| Compound | Case | Method | Remark | Result |
|---|---|---|---|---|
| clean m-ZrO2(-111) | Cl atom (bonded to 2 Zr of the surface; one of 2 alike) of the adsorbed product of the step HfCl3* → HfCl2* + Cl* (earlier: HfCl4 dissociates at its bond to Cl), adsorption density 0.75 nm⁻² | PBEsol ΔSCF on r2SCAN+rVV10 geometries | its lab check passed, but had no case like this; the product may have lower forms | Cl 2p3/2 binding energy (referenced to the vacuum level of the adsorbate-free surface, calibrated to one measured line) 203.24 eV |
| clean Co(0001) | reaction SiMe2(NMe2)2 → SiMe2(NMe2)* + NMe2* (SiMe2(NMe2)2 = bis(dimethylamino)dimethylsilane), 0.84 nm² surface unit cell | RPBE//r2SCAN+rVV10 | not checked against measurements | reaction energy from the separated reactants to the adsorbed products, with the surface annealed 1.32 eV |
| pristine α-Al2O3(1-102) | etch step HBr(g) → Br (on 1 Al) + H (on 1 O) (HBr splitting its H-Br bond, starting over Al and O), 1.22 nm² supercell | r2SCAN+rVV10 | not checked against measurements | energy of the product state with respect to the non-interacting reactants -2.05 eV |
| bare Cu(111) | reaction MoCl5 → MoCl5* (between the inhibitors) at a full inhibitor layer of acetic acid (bound by AcOH → C2H3O2* + ½ H2; 6.7 per nm²), less one molecule per cell,, 1.48 nm² cell | r2SCAN+rVV10 | not checked against measurements; the adsorbed precursor is ionized, so this holds only at about one per cell; the inhibitors move aside, over an unknown barrier; the top may be a constrained point on the way into the layer | activation barrier relative to the adsorbed state 0.19 eV |
| B-Ta2O5 | substitutional La impurity at the Ta site | DD-RSH-CAM | - | shortest La–O bond length, q = 0 2.24 Å; magnitude of the La displacement from its lattice site for defect charge 0 0.44 Å; shortest La–O bond length, q = -2 2.19 Å; magnitude of the La displacement from its lattice site for defect charge -2 0.25 Å |
| gaseous aniline | - | r2SCAN-D4//ωB97X-D3(BJ) | - | adiabatic ionisation energy 7.46 eV |
| the gas-phase reaction Hf(iBu)(NMe2)3 → Hf(NMe2)3 + iBu | - | a collision-limit estimate on ωB97M(2)//PBE0-D3(BJ) | not checked against measurements | log10 of an upper bound on the high-pressure rate constant in s⁻¹ at 200 °C -15.7; log10 of an upper bound on the high-pressure rate constant in s⁻¹ at 300 °C -9.4; log10 of an upper bound on the high-pressure rate constant in s⁻¹ at 400 °C -4.9 |
| β-phase Si3N4(0001) covered by 6.0 OH and 6.0 NH per nm² | inhibitor layer of butanal (bound by butanal + H* → C4H9O*), 1.50 nm² surface unit cell | optB88-vdW//r2SCAN+rVV10 | r2SCAN+rVV10 missed its lab check on layers' densities and losses; the slab has a lower form; this layer may not form | maximum coverage before sites run out or added molecules gain over 0.5 eV less than the first 6.0 molecules per nm² |
| CH3C adsorbate on the Co/Si-terminated CoSi2(110) facet | - | r2SCAN+rVV10//rev-vdW-DF2 | the same calculation in rev-vdW-DF2 missed its lab check | reaction energy of formation from gaseous CH4 and gaseous H2 1.64 eV |
| substrate-free HfO2 film 8 cation layers thick, cut parallel to the (110) plane of the monoclinic P21/c crystal | 38 Å² surface cell with 1 O chemisorbed on each side of the slab in a peroxide configuration | HSE06 on r2SCAN+rVV10 geometries | not checked against measurements | surface formation energy (mean of both faces, relative to the crystal and free O2 at 0 K) 1.67 J/m²; energy measured from the monoclinic (P21/c) bulk and a reservoir of free O2 at 0 K 491.9 meV per cation; adsorption energy per O atom as peroxide, relative to the bare film and O2 (negative if favorable) 0.366 eV; magnitude of the vacuum-level step across the film 0.00 eV; ionization energy shift with respect to the bare film (referenced to the bulk band edge, average of both faces) 0.46 eV |
| hydrogenated amorphous silicon carbide (a-SiC:H, 42 at.% H, Si40C44H60 cell) | one CH4 molecule, one cell's bottleneck site, center-to-nearest-atom distance 1.1 Å in the unperturbed glass, closest contact pair H/H at 1.73 Å, evaluated at the saddle point | r2SCAN+rVV10 | the glass is a bond-switching model | net AIM charge on the molecule -0.01 e; longest molecular bond length 1.090 Å; maximum atomic displacement of the glass 1.69 Å; host strain energy 1.53 eV |
| O-deficient orthorhombic Pca2_1 Hf0.5Zr0.5O2 with uncompensated vacancies on 3.12% of the O sites | mechanically free, single SQS configuration Hf16Zr16O62, uniform polarization flip, spacer layers turn polar and polar layers turn into spacers | LDA | not checked against measurements | activation barrier for ferroelectric switching 60.7 meV per formula unit; E_reversed − E_initial (dopants fixed in place) 13.7 meV per formula unit; spontaneous polarization Ps (half the switched charge along c) 57.9 μC/cm² |